Q: What does r²SCAN on HSE06 geometries give for a substitutional cadmium atom (Cd_C) in diamond (carbon) (net charge +1, spin state S = 3/2, defect symmetry ~Td) (remark: such values missed their lab check; not corrected for spin contamination; values under 150 MHz may be the supercell's)?
A: The ZFS parameter D (spin-spin only) is 0.00 MHz and the spin-spin ZFS parameter abs(E_SS) is 0.00 MHz.